Within HISS, In2Ge2Ga2TeSe5 (Amm2) (remark: doubtful: the cell and its end members may not have kept one structure) is found to have a ΔH_mix relative to InGeGaTe3 (I4mm) and InGeGaSe3 (I4mm) of -7.486 meV atom⁻¹. Within DFT (LDA), In2Ge2Ga2Te3Se3 (Amm2) (remark: doubtful: it includes the strain energy of another functional's geometry) is found to have a ΔH_mix relative to InGeGaTe3 (I4mm) and InGeGaSe3 (I4mm) of 17.11 meV atom⁻¹. orthorhombic ordered InGaGeTe2.5Se0.5 (Amm2, no. 38) was studied in WC (remark: doubtful: it includes the strain energy of another functional's geometry), where its ΔH_mix relative to InGeGaTe3 (I4mm) and InGeGaSe3 (I4mm) equals 13.47 meV atom⁻¹.